Formula; Space group; System; Theory; Remark; Result
Ru interstitial in a-TiO2; -; q = +4, midgap Fermi level, mean over the most stable site in each supercell; HSE06 on r2SCAN geometries; "not checked against measurements; a learned potential made the glass"; solution energy referenced to the isolated Ru atom -6.43 eV
C1 Ta1; Fm-3m; W substitutional on Ta (WTa), chemical potentials bounded by the elemental phases or spontaneous vacancy formation, competing compounds not considered; RPBE on r2SCAN geometries; not checked against measurements; "W impurity formation energy in the Ta-rich limit, referenced to bulk W 0.87 eV; W impurity formation energy in the C-rich limit, referenced to bulk W 0.46 eV"
Ti5Si3; P63/mcm; Zn on Ti's site, the lowest of the inequivalent sites; optB86b-vdW on r2SCAN geometries; not checked against measurements; Zn impurity formation energy, referenced to bulk Zn and bulk Ti 1.77 eV
Si2 Ta1; P6_222; bound F–vacancy pair, with the vacancy on the Si site,, F coordination: 1 Si + 1 Ta, incl. E_f(V_Si) vs. elemental Si, F source: HF, H2 released; PBEsol on rescaled r2SCAN geometries; not checked against measurements; "heat of solution without zero-point correction 3.39 eV; solution energy with zero-point vibrational energy (ZPVE) evaluated at the r2SCAN level 3.33 eV"
Rh; Fm-3m; N trapped at a vacancy, N next to 5 Rh, including the vacancy's formation, N taken from N2 gas; RPBE on rescaled r2SCAN geometries; not checked against measurements; "heat of solution without zero-point correction 2.84 eV; solution energy with zero-point vibrational energy (ZPVE) evaluated at the r2SCAN level 2.86 eV"
In interstitial in a-Al2O3; -; charge state 0, ground-state site in each structural model, averaged over models; DFT-r2SCAN; "not checked against measurements; a learned potential made the glass"; "formation energy with μ_In = E(bulk In) 2.77 eV; solution energy referenced to the isolated In atom 0.38 eV"
Al2 Cu1; I4/mcm; Cr substitutional on Cu (CrCu), chemical potentials bounded by the elemental phases or spontaneous vacancy formation, competing compounds not considered; PBEsol on r2SCAN geometries; not checked against measurements; "Cr impurity formation energy in the Cu-rich limit, referenced to bulk Cr 1.12 eV; Cr impurity formation energy in the Al-rich limit, referenced to bulk Cr 0.60 eV"
low-density amorphous SiO2 network; -; one CO2 molecule, energetically preferred site in one glass model, centered 2.93 Å from the nearest atom of the unperturbed network, closest approach C–O at 2.94 Å; PBE0-D3(BJ) on r2SCAN+rVV10 geometries; "not checked against measurements; the glass is a bond-switching model"; gas insertion energy E_ins (w.r.t. the free gas, negative for binding) -0.40 eV
Al2 Pt1; Fm-3m; C interstitial (C(i)), most stable site, C next to 1 Pt and 4 Al, host Pt displaced off the lattice sites, C taken from diamond; r2SCAN+rVV10 on rescaled r2SCAN geometries; "not checked against measurements; a lower, broken-up form of the interstitial isn't counted"; heat of solution without zero-point correction 2.78 eV
amorphous Si4O5N2; -; one NH3 molecule, at one cell's lowest site, centred 2.32 Å from the nearest atom of the undisturbed glass, closest contact N to Si 2.01 Å; rev-vdW-DF2 on r2SCAN+rVV10 geometries; "not checked against measurements; a learned potential made the glass"; gas insertion energy E_ins (w.r.t. the free gas, negative for binding) -0.93 eV
an extra Rh atom in amorphous Si3N4; -; charge 0, mean over cells' lowest sites; DD-PBE0 on r2SCAN geometries; "not checked against measurements; a learned potential made the glass; the guest binds to a flaw of the glass in some cells"; solution energy referenced to the isolated Rh atom -3.22 eV
Ti interstitial in a-Ta4N5; -; relaxed from the largest voids, site-averaged; PBEsol on r2SCAN geometries; "not checked against measurements; a learned potential made the glass"; formation energy with μ_Ti = E(bulk Ti) -2.06 eV
Al interstitial in a-Ta2O5; -; q = +3, midgap Fermi level, mean over the most stable site in each supercell; r2SCAN+rVV10 on r2SCAN geometries; "not checked against measurements; a learned potential made the glass"; "formation energy with μ_Al = E(bulk Al) -5.60 eV; solution energy referenced to the isolated Al atom -9.33 eV"
C1 W2; P-31m; Ni substitutional on C (NiC), energetically preferred site among the inequivalent ones; PBEsol on r2SCAN geometries; not checked against measurements; solution energy of Ni relative to bulk Ni and diamond 3.70 eV
N5 Ta4; I4/m; Al interstitial (Al(i)); optB86b-vdW on r2SCAN geometries; not checked against measurements; heat of solution of Al from bulk aluminum 0.25 eV
Ta2N; P-31m; Ni on N's site, the lowest of the inequivalent sites; PBEsol on r2SCAN geometries; not checked against measurements; defect formation energy of dissolved Ni, chemical potentials set by bulk Ni and N2 5.64 eV